Calculated properties

DFT (r2SCAN) run on HfVSi in P4/nmm finished: ratio of the second-largest to the largest principal plasma energy = 1, fraction of incident solar radiation absorbed by a flat surface = 43 %, luminous transmittance in daylight (10 nm film) = 21 %, LSPR quality factor −ε′/ε″ (λ = 633 nm) = 0.00, reflectivity at 633 nm = 56 %, variation of reflectance R with polarisation at 633 nm = 12 points
DFT (r2SCAN) run on Ti5FeSb2 in I4/mcm finished: ratio of the second-largest to the largest principal plasma energy = 0.63, fraction of incident solar radiation absorbed by a flat surface = 45 %, luminous transmittance in daylight (200 nm film) = 0.00 %, LSPR quality factor −ε′/ε″ (λ = 555 nm) = 0.00, reflectivity at 555 nm = 50 %, variation of reflectance R with polarisation at 555 nm = 3 points
DFT (r2SCAN) run on CoGa4 in #166 finished: ratio of the second-largest to the largest principal plasma energy = 1, fraction of incident solar radiation absorbed by a flat surface = 34 %, luminous transmittance in daylight (200 nm film) = 0.00 %, LSPR quality factor −ε′/ε″ (λ = 555 nm) = 0.16, reflectivity at 555 nm = 65 %, variation of reflectance R with polarisation at 555 nm = 3 points
DFT (r2SCAN) run on G-phase Hf6Ni16Ge7 finished: ratio of the second-largest to the largest principal plasma energy = 1, fraction of incident solar radiation absorbed by a flat surface = 42 %, luminous transmittance in daylight (200 nm film) = 0.00 %, LSPR quality factor −ε′/ε″ (λ = 555 nm) = 0.06, reflectivity at 555 nm = 54 %, variation of reflectance R with polarisation at 555 nm = 0 points
DFT (r2SCAN) run on UNiGe in #62 finished: ratio of the second-largest to the largest principal plasma energy = 0.76, fraction of incident solar radiation absorbed by a flat surface = 47 %, luminous transmittance in daylight (10 nm film) = 21 %, LSPR quality factor −ε′/ε″ (λ = 555 nm) = 0.00, reflectivity at 555 nm = 51 %, variation of reflectance R with polarisation at 555 nm = 6 points
DFT (r2SCAN) run on Hf4N in #64 finished: ratio of the second-largest to the largest principal plasma energy = 0.86, fraction of incident solar radiation absorbed by a flat surface = 47 %, luminous transmittance in daylight (10 nm film) = 23 %, LSPR quality factor −ε′/ε″ (λ = 633 nm) = 0.00, reflectivity at 633 nm = 53 %, variation of reflectance R with polarisation at 633 nm = 6 points
DFT (r2SCAN) run on Dy6Ni2Sn in #71 finished: ratio of the second-largest to the largest principal plasma energy = 0.99, fraction of incident solar radiation absorbed by a flat surface = 44 %, luminous transmittance in daylight (10 nm film) = 28 %, LSPR quality factor −ε′/ε″ (λ = 633 nm) = 0.12, reflectivity at 633 nm = 54 %, variation of reflectance R with polarisation at 633 nm = 13 points
DFT (r2SCAN) run on Ta3SiC in #63 finished: ratio of the second-largest to the largest principal plasma energy = 0.71, fraction of incident solar radiation absorbed by a flat surface = 43 %, luminous transmittance in daylight (200 nm film) = 0.00 %, LSPR quality factor −ε′/ε″ (λ = 555 nm) = 0.00, reflectivity at 555 nm = 50 %, variation of reflectance R with polarisation at 555 nm = 4 points
DFT (r2SCAN) run on Hf2CuGa3 in #8 finished: ratio of the second-largest to the largest principal plasma energy = 0.82, fraction of incident solar radiation absorbed by a flat surface = 47 %, luminous transmittance in daylight (10 nm film) = 25 %, LSPR quality factor −ε′/ε″ (λ = 633 nm) = 0.00, reflectivity at 633 nm = 48 %, variation of reflectance R with polarisation at 633 nm = 5 points
r2SCAN+rVV10 run on ordered Hg0.2Cd0.8O in #87 (remark: only rough, in a semimetal) finished: ratio of the second-largest to the largest principal plasma energy = 0.85
r2SCAN+rVV10 run on Zr5Sn4 in #193 finished: ratio of the second-largest to the largest principal plasma energy = 0.61, fraction of incident solar radiation absorbed by a flat surface = 48 %, luminous transmittance in daylight (10 nm film) = 27 %, LSPR quality factor −ε′/ε″ (λ = 633 nm) = 0.00, reflectivity at 633 nm = 53 %, variation of reflectance R with polarisation at 633 nm = 2 points
r2SCAN+rVV10 run on Sc2Te in #62 finished: ratio of the second-largest to the largest principal plasma energy = 0.53, fraction of incident solar radiation absorbed by a flat surface = 54 %